Computed values

crystal, symmetry, case, theory, remark, surface energy per unit area [J m-2]
Ga4GeS4(110) surface, Pa-3, -, r2SCAN meta-GGA, -, 0.75
In3PTe3(100) surface, Pmn2_1, -, r2SCAN+rVV10, -, 0.49
Mn2Co3Ga(010) surface, Cmmm, -, r2SCAN meta-GGA, -, 1.85
ordered Mg0.4Hg0.2Zn0.4Se(22-3) surface, C2, -, r2SCAN meta-GGA, -, 0.42
pyrochlore Dy2Sn2O7(331) surface, -, -, r2SCAN meta-GGA, may be polar, 1.58
TlSeS, C2, (001) surface, r2SCAN+rVV10, -, 0.27
cubic Laves phase HfMo2(100) surface, -, -, r2SCAN meta-GGA, -, 2.94
Cu2HfGa(20-21) surface, P6_3/mmc, -, r2SCAN meta-GGA, -, 2.10
Sr3(AsO4)2(01-18) surface, R-3m, -, r2SCAN meta-GGA, -, 0.78
LuCuTe2, P3m1, (0001) surface, r2SCAN meta-GGA, may be polar, 0.24
Ca3PbTi4O12(010) surface, Pm, -, r2SCAN+rVV10, -, 1.19
Ni3In7(111) surface, Im-3m, no spin, r2SCAN meta-GGA, -, 0.90
Bi4In2Se9, P-3c1, (11-23) surface, r2SCAN+rVV10, -, 0.39
anti-rutile Ti2N(211) surface, -, -, r2SCAN meta-GGA, -, 2.66
Rh2NiSn(221) surface, Fm-3m, -, r2SCAN meta-GGA, -, 1.84
HfPtAl(20-21) surface, P-62m, -, r2SCAN meta-GGA, -, 1.96